Simulation summary

DFT (r2SCAN) gives Fe2AlO4 spinel a Fe atomic magnetic moment μ(Fe) of 3.75 μ_B and an O atomic magnetic moment μ(O) of 0.22 μ_B.